DFT results

With r²SCAN+SOC, we obtain for La replacing Sr in Al6SrZn2 (#123) (1 of 4 replaced) (remark: doubtful) a density of states within about 0.4 eV of the Fermi level of 0.391 states/eV per atom.
With r2SCAN, we obtain for an As2Ga5P3(010) slab (#8) (film thickness 7.8 Å) a calculated smallest direct gap of 1.681 eV. In experiments on GaP0.6As0.4 (alloy, F-43m), the smallest direct gap is 2.16 eV (polycrystal, 1e+17 carriers per cm³, 300 K, electroreflectance).
With PBEsol, we obtain for N5NbY4 (#79) a lowest optical phonon at the zone centre (negative if imaginary) of 135.5 cm⁻¹.
With LDA, we obtain for a neutral Si interstitial in SiP (P-3m1) (36-atom cell, P-rich) (remark: doubtful: it includes the strain energy of another functional's geometry) a defect formation energy of 2.4 eV.
With r2SCAN, we obtain for Mg replacing Au in AuK5O2Te (#123) (1 of 4 replaced) a net spin moment of the cell of 1 μB and a largest spin moment on one atom of 0.027 μB.
With r²SCAN+D3(BJ), we obtain for a 2D slab of GaInSeTe (#156) (3-layer stack) (remark: doubtful) an ionization energy of 5.5 eV.
With WC, we obtain for a C5Hf2Zr3(100) slab (#12) (film thickness 4.7 Å) a work function of 3.7 eV.
Calculations on a neutral vacant Nb site (5-fold site) in CHf2N2Nb2 (#44) (35-atom host supercell) with r2SCAN yield a mean outward shift of the defect site's first shell of neighbours of 0.090 Å and a largest shift of a host atom of 0.106 Å.
With BEEF-vdW, we obtain for CdMgTe4Zn2 (#160) (remark: doubtful: it includes the strain energy of another functional's geometry) an energy of formation of -0.5 eV/atom.
Calculations on the (100) surface of tricalcium dinitride (Ca3N2) (#12) (film thickness 12.1 Å) with HSE06 yield a calculated smallest direct gap of 1.233 eV. In the lab, bulk Ca3N2 (α, anti-bixbyite, Ia-3) shows a band gap of 1.55 eV.
With r²SCAN+rVV10, we obtain for GePb4Te5 (#79) a volume of 33 Å³/atom.
Calculations on InIr4TlU4 (#83) with PET-OMat-S (machine-learned potential) yield an energy of formation of -0.4 eV/atom.
With PBEsol, we obtain for Mg3S2Se (#6) a volume of 24 Å³/atom.
With HSEsol+SOC, we obtain for an AsAuO4(100) slab (#82) (film thickness 15.1 Å) an ionization energy of 9.0 eV.
Calculations on Cd3SSe2 (#22) with PET-OMat-S (machine-learned potential) yield a volume of 29 Å³/atom.
With LDA+SOC, we obtain for Al replacing Ge in GeIr2Mg4Si (#187) (1 of 4 replaced) a density of states within about 0.4 eV of the Fermi level of 0.320 states/eV per atom.